Calculated properties

compound & symmetry & case & functional & remark & result \\
\hline
Li$_2$SiS$_3$ & No. 9 & - & DFT-r2SCAN & - & electron effective mass 0.48 m0 \\
Mg$_2$Ag$_2$AsP & No. 129 & superlattice with 2/2 periodicity & DFT-r2SCAN & - & E$_f$ -0.3 eV/atom \\
Ta$_4$ReWMnCr & No. 6 & superlattice with 2/2 periodicity & r²SCAN+rVV10 & - & mean atomic volume 15 Å^3/atom \\
ZrPd$_2$Zn & No. 194 & - & DFT (LDA) & doubtful: it includes the strain energy of another functional's geometry & E$_f$ -0.7 eV/atom \\
Sn$_2$ZnCdTe$_4$ & No. 156 & superlattice with 2/2 periodicity & DFT (LDA) & - & E$_f$ -0.2 eV/atom \\
Ba$_2$Cu$_2$BiAs & No. 187 & superlattice with 1/1 periodicity & DFT-r2SCAN & - & density of states within about 0.4 eV of the Fermi energy 0.224 states/eV per atom \\
ZrCoGe & Pnma & - & r²SCAN+rVV10 & - & mean atomic volume 15 Å^3/atom \\
TaNbN$_2$ & No. 25 & superlattice with 1/1 periodicity & DFT-PBEsol & - & calculated bandgap 0.0 eV \\
TaNi$_2$Al & No. 225 & - & DFT-PBEsol & - & density of states within about 0.4 eV of the Fermi energy 0.618 states/eV per atom; G$_H$ 60.18 GPa; E$_{Hill}$ 164.8 GPa; C$_{11}$ 251.6 GPa; C$_{12}$ 189.3 GPa; C$_{44}$ 93.35 GPa \\
TaCoMo & No. 115 & superlattice with 2/2 periodicity & EAM (force field) & - & G$_H$ 55.08 GPa; E$_{Hill}$ 150.4 GPa; Poisson's ratio (Hill) 0.365; speed of sound (longitudinal, polycrystalline) 4.639 km s⁻¹; transverse sound velocity v$_t$ of the polycrystalline aggregate 2.139 km s⁻¹; Θ$_D$ (elastic) 288.1 K \\
CrCoCuIn & No. 129 & superlattice with 1/1 periodicity & DFT-PBEsol & - & crystal density 8.896 g cm⁻³; ⟨d$_{NN}$⟩ 2.551 Å; lattice parameter a 4.153 Å; cell length c 6.261 Å; average distance from Co to its 8 nearest neighbors 2.551 Å; average distance from Cu to its 8 nearest neighbors 2.653 Å \\
Hf2Ti2Fe3Ir & P4mm & 2 + 2 superlattice & DFT-PBEsol & - & crystal density 11.92 g cm⁻³; ⟨d$_{NN}$⟩ 2.599 Å; lattice parameter a 3.021 Å; cell length c 12.41 Å; average distance from Ti to its 13 nearest neighbors 2.739 Å; average distance from Hf to its 13 nearest neighbors 2.826 Å \\
MgAsP & No. 24 & superlattice with 1/1 periodicity & DFT-PBEsol & doubtful & static ε$_r$ 14 \\
LaAuCuGa$_2$ & No. 129 & - & DFT-PBEsol & - & calculated bandgap 0.0 eV \\
Hf$_3$Zr$_3$Ru$_4$Ir$_2$ & No. 123 & superlattice with 1/1 periodicity & DFT-PBEsol & - & E$_f$ -0.7 eV/atom \\
In2SeS & P4/nmm & 2 + 2 superlattice & DFT-r2SCAN & - & crystal density 5.941 g cm⁻³; ⟨d$_{NN}$⟩ 2.792 Å; lattice parameter a 4.091 Å; cell length c 11.38 Å; average distance from Se to its 6 nearest neighbors 2.905 Å; average distance from S to its 6 nearest neighbors 2.850 Å \\